{"formula": "orthorhombic Zn3SSe2", "sg": "Immm", "xc": "rev-vdW-DF2", "formation energy [eV/atom]": -0.50}
{"formula": "hexagonal Ga3Ge", "sg": "P6_3/mmc", "xc": "PBE", "formation energy [eV/atom]": 0.09}